r2SCAN run on Lu2Pt [Pnma] finished: ρ = 13.06 g/cc, energy relative to the most stable decomposition products = -57 meV/atom, cohesion energy = 5.83 eV per atom, DOS at the Fermi level = 0.79 per eV per atom
r²SCAN+rVV10 run on 2H-copper indium oxide finished: ρ = 6.45 g/cc, energy relative to the most stable decomposition products = 35 meV/atom, cohesion energy = 4.48 eV per atom
PBE run on CsIrSn [P4/nmm] finished: ρ = 5.90 g/cc, cohesion energy = 3.83 eV per atom, DOS at the Fermi level = 0.33 per eV per atom
r2SCAN run on AcPt2Ge2 [I4/mmm] finished: ρ = 12.23 g/cc, cohesion energy = 5.48 eV per atom, DOS at the Fermi level = 0.375 per eV per atom
r2SCAN run on MgPtTb [P-62m] finished: ρ = 9.87 g/cc, energy relative to the most stable decomposition products = -51 meV/atom, DOS at the Fermi level = 0.77 per eV per atom
r²SCAN+rVV10 run on Cd4Te3Se [Pmm2] finished: ρ = 5.74 g/cc, energy relative to the most stable decomposition products = 8 meV/atom, cohesion energy = 2.50 eV per atom
PBEsol run on rocksalt thorium monocarbide finished: ρ = 10.92 g/cc, DOS at the Fermi level = 0.55 per eV per atom; vs experiment: density = 10.64 g/cm³ (X-ray density)
r2SCAN run on LiPbF3 [Pm-3m] finished: ρ = 7.79 g/cc, energy relative to the most stable decomposition products = 25 meV/atom, cohesion energy = 4.18 eV per atom
r2SCAN run on Ca2YMg4Ge4 [Immm] finished: ρ = 3.81 g/cc, cohesion energy = 3.38 eV per atom, DOS at the Fermi level = 0.124 per eV per atom
r2SCAN run on AlB3O7Sr [Cmme] finished: ρ = 4.07 g/cc, energy relative to the most stable decomposition products = -12 meV/atom, cohesion energy = 6.62 eV per atom
r²SCAN+D4 run on O4TeTh [P2_1/c] finished: ρ = 7.66 g/cc, energy relative to the most stable decomposition products = 52 meV/atom
r2SCAN run on In2N3Ti4 [P-3m1] finished: ρ = 6.54 g/cc, energy relative to the most stable decomposition products = 55 meV/atom, cohesion energy = 5.57 eV per atom, DOS at the Fermi level = 0.44 per eV per atom
r²SCAN+rVV10 run on tetragonal potassium azide finished: ρ = 2.13 g/cc, cohesion energy = 4.07 eV per atom; vs experiment: density = 2.04 g/cm³ (293 K)
r2SCAN run on ScCu4Al8 [I4/mmm] finished: ρ = 4.51 g/cc, energy relative to the most stable decomposition products = 17 meV/atom, cohesion energy = 4.02 eV per atom, DOS at the Fermi level = 0.28 per eV per atom
r²SCAN+rVV10 run on antifluorite lithium sulphide finished: ρ = 1.67 g/cc, energy relative to the most stable decomposition products = -793 meV/atom, cohesion energy = 3.62 eV per atom; vs experiment: density = 1.64 g/cm³, cohesive energy = 250.8 kcal/mol, or 3.625 eV per atom (antifluorite)
r2SCAN run on α-sodium thiophosphate finished: ρ = 2.22 g/cc, energy relative to the most stable decomposition products = -46 meV/atom, cohesion energy = 3.36 eV per atom; vs experiment: Na3PS4 (cubic, I-43m): density = 2.2 g/cm³ (approximate value)